Simulation summary

At the r2SCAN on HSE06 geometries level, a vacancy–tungsten defect pair (Vac_O–W_Hf) in monoclinic HfO2 (charge +2, spin 1, on the O site with 3 Hf at a mean 2.08 Å, about C1 symmetry, nucleus: Hf with 7 O at 2.04 to 2.35 Å, 3.48 Å from the atom with the most spin) (remark: hardly checked against measurements for such a metal; the isotropic part lacks core polarization) shows a ¹⁷⁷Hf isotropic hyperfine parameter a_iso of 12.7 MHz and a ¹⁷⁷Hf anisotropic hyperfine parameter b (A∥ = a + 2b) of 0.56 MHz.